{"formula": "Cr₅La₅O₁₄", "sg": "Pmc2₁, no. 26", "xc": "r²SCAN+U", "computed least direct gap [eV]": 1.92}
{"formula": "Sc4Ge4NO2F27", "sg": "P1", "xc": "HSE06 hybrid DFT", "computed least direct gap [eV]": 2.74, "computed band gap with spin-orbit coupling [eV]": 2.74}